DFT results

Calculations on cubic Gd₆Zn₂₃ [Fm3̄m, cubic] with GGA-PBEsol yield a shear modulus of 45 GPa and a Young's modulus of 115 GPa.

With r2SCAN+U, we obtain for rhombohedral CaZn₇Ni₈O₁₆ [R3̄m, rhombohedral] a shear modulus of 87 GPa and a Young's modulus of 226 GPa.

With r²SCAN, we obtain for NbRuSb half-Heusler a shear modulus of 73 GPa and a Young's modulus of 194 GPa.

Calculations on trigonal Li₃Cu₄Si₂ [P3̄m1, trigonal] with r²SCAN yield a shear modulus of 56 GPa and a Young's modulus of 139 GPa.